Computed values

Q: What does LDA give for FeTaO4 (space group P2/c)?
A: The maximum local spin moment is 3.943 μB.
When FeTaO4 (P42/mnm) is measured, the ordered moment is 2.96 μB (for Fe, 77 K).

Q: What does PBE give for monoclinic Sc₂FeSi₂ (space group C2/m, monoclinic)?
A: The maximum local spin moment is 0.000 μB.

Q: What does WC give for monoclinic FePtGe₂ (space group P2₁, monoclinic) (-1.2% equibiaxial strain in (001))?
A: The maximum local spin moment is 1.610 μB.

Task: estimate the LAK result for cubic Mg₃NiO₄ (space group Pm3̄m, cubic).
Answer: maximum local spin moment 1.497 μB

Q: What does r2SCAN give for MnAl2O4F (space group P32)?
A: The maximum local spin moment is 3.810 μB.

Q: What does r2SCAN give for rhombohedral NbCo₅O₈ (space group R3̄m, rhombohedral)?
A: The maximum local spin moment is 2.690 μB.

Task: estimate the HSE06 result for HfVSn2S8 (space group C2/m) (on the lattice of TiVSn2S8).
Answer: maximum local spin moment 0.964 μB

Task: estimate the PBE+U result for orthorhombic Mg₂Mo₂FeO₈ (space group Cmce, orthorhombic).
Answer: maximum local spin moment 3.700 μB

Task: estimate the HSE06 result for monoclinic NaCrO₂ (sodium chromite) (space group C2/m, monoclinic).
Answer: maximum local spin moment 2.847 μB

Q: What does PBE give for cubic Nb₃Cr₂FeB (space group Fd3̄m, cubic)?
A: The maximum local spin moment is 0.740 μB.

Task: estimate the r2SCAN result for tetragonal FeAs₂F₁₂ (space group I4̄2d, tetragonal).
Answer: maximum local spin moment 3.750 μB

Task: estimate the PBE result for hexagonal LaNi₂B (space group P6₂22, hexagonal).
Answer: maximum local spin moment 0.000 μB

Q: What does PBE+U give for orthorhombic GdAuAs₂ (space group Cmce, orthorhombic)?
A: The maximum local spin moment is 6.890 μB.

Task: estimate the PBE+U result for EuCo3Ni2P3 (space group Cmcm).
Answer: maximum local spin moment 6.680 μB

Task: estimate the r2SCAN result for CsMn2F6 (space group Fd-3m).
Answer: maximum local spin moment 4.240 μB

Q: What does PBE give for monoclinic Ba₂Co₂Al (space group C2, monoclinic)?
A: The maximum local spin moment is 0.870 μB.